We ran r2SCAN on an SnS-type monolayer of SiGeS2 (Si and S above, Ge and S below) (in a form that is relaxed from a start with the two planes slid opposite ways, and the metals close together between the chalcogens, on the polar form's lattice) (remark: not checked against measurements; the gap closes away from the polar form, so it's sensitive to the k-mesh) and found that its total energy with respect to the polar structure is -144.49 meV per 4-atom cell.
We ran PBEsol on an SnS-type monolayer of PbGeSSe (Ge and Se above, Pb and S below) (in a form with no polar shift, on the polar form's lattice) (remark: not checked against measurements) and found that its total energy with respect to the polar structure is 31.17 meV per 4-atom cell.
We ran r2SCAN on an SnS-type monolayer of SnSiS2 (Si and S above, Sn and S below) (in a form that is relaxed from a start with the two planes slid opposite ways, and the metals close together between the chalcogens, on the polar form's lattice) (remark: not checked against measurements; the gap closes away from the polar form, so it's sensitive to the k-mesh) and found that its total energy with respect to the polar structure is -215.02 meV per 4-atom cell.
We ran r2SCAN on 1L-GeSe in the SnS-type phase (in a form that is relaxed from a start with the two planes slid opposite ways, and the metals close together between the chalcogens, on the polar form's lattice) (remark: not checked against measurements; the gap closes away from the polar form, so it's sensitive to the k-mesh) and found that its total energy with respect to the polar structure is -36.27 meV per 4-atom cell.
We ran r2SCAN+rVV10 on 1L-SiSe in the SnS-type phase (in a form with the polar displacement along the diagonal, on its own relaxed lattice) (remark: not checked against measurements; the gap closes away from the polar form, so it's sensitive to the k-mesh; the gap closes, so it's sensitive to the k-mesh) and found that its total energy with respect to the polar structure is 185.57 meV per 4-atom cell.
We ran r2SCAN+rVV10 on monolayer SiGeTe₂ in the SnS structure, Si and Te on top, Ge and Te at the bottom (lowest form kept from a search in a 2×2 cell, on the polar form's lattice, space group Pm) (remark: not checked against measurements; the gap closes away from the polar form, so it's sensitive to the k-mesh; the gap closes, so it's sensitive to the k-mesh; only roughly relaxed, and may have returned to the polar or another known form) and found that its total energy with respect to the polar structure is 0.00 meV per 4-atom cell.